First-principles data

1. NaLiTaNbO6 (space group R3, no. 146), neutral O self-interstitial (O(i)), 40-atom host supercell: HSE03 theoretical largest spacing between adjacent energy levels near the Fermi level 4.205 eV, theoretical electronic gap between occupied and empty levels 4.205 eV
2. PtPdTe2S2 (space group Pm, no. 6), neutral S-on-Te antisite (STe) (9-fold site), 24 atoms per supercell, pure elements as reference: MACE-MPA-0 (machine-learned potential) (remark: doubtful: it includes the strain energy of another functional's geometry) formation enthalpy 0.10 eV
3. In3Ga3As5Sb (space group P3m1), Ge substituting for As (site 1 of 5), 1 in 20: r²SCAN (remark: doubtful: the moment doesn't fit the electron count, so bands are partly filled on this k-mesh) net spin magnetic moment per cell 0.763 μB, highest spin magnetic moment among all atomic sites 0.061 μB
4. Ga4AlPAs4 (100) surface (space group I-4m2, no. 119), thickness t = 6.0 Å: PBEsol ionisation energy 5.13 eV
5. MgPbO2 (space group P4mm), sheet, 1 layer: LDA (remark: doubtful: it includes the strain energy of another functional's geometry) formation energy -1.90 eV atom⁻¹
6. Ta2HfAlC2 (space group P-6m2), Sn substituting for Al (next to 6 Al and 6 Ta), 1 in 6: PET-MAD-S 1.6 (machine-learned potential) substitution energy 0.54 eV
7. CrSBr, isolated sheet: PBE ionisation energy 5.87 eV
8. L10 AuAg (space group P4/mmm), (110) surface, 12.3 Å film: PBE average nearest-neighbor distance 2.892 Å, distance between the top and bottom atomic planes of the slab 10.36 Å, shortest interatomic distance d_min 2.860 Å